1. bilayer of α-In2Se3-type In2Te3 (fourfold side down) in AbBcA AbBcA stacking, sites lettered from the bottom, anions in capitals: optB86b-vdW (remark: not checked against measurements; rough, as the gap is nearly or fully closed; a layer's own planes slip at some shifts, so it may keep its form only by symmetry; a layer's own planes begin to slip between the stable stackings; sensitive to the choice of valence shells) energy relative to AbBcA BcCaB stacking 141.06 meV per unit cell
2. bilayer of α-In2Se3-type Ga2Te3 (fourfold side down) in AbBcA CaAbC stacking, sites lettered from the bottom, anions in capitals: optB86b-vdW (remark: not checked against measurements; rough, as the gap is nearly or fully closed; a layer's own planes slip at some shifts, so it may keep its form only by symmetry; sensitive to the choice of valence shells) energy relative to AbBcA BcCaB stacking 17.04 meV per unit cell, interlayer spacing between the facing atomic planes 3.302 Å